Crystal, Symmetry, Functional, Average altermagnetic splitting ⟨ΔE⟩ from HSE06 [eV]
Mn3O4, I41/amd, a study of an altermagnet's splitting in HSE06 (with r²SCAN+U's k-mesh correction), 0.037